First-principles data

GeZnO2 (space group P3m1) was studied in PBEsol (remark: doubtful), where its theoretical minimum direct band gap equals 0.503 eV.
InGaAlP3 (space group P3m1) (on the lattice of InGaAlAs3) was studied in PBE+D3(BJ), where its theoretical minimum direct band gap equals 0.638 eV.